{"compound": "rhombohedral elemental selenium", "space_group": "#148", "system": "external pressure of 1.5 GPa", "measured": "Se (trigonal, P3121) at ambient pressure: hole mass = 1.4 m_e (density-of-states)", "method": "r²SCAN+rVV10", "remark": "doubtful", "direction-averaged hole mass mh (harmonic mean) [m_0]": 1.784}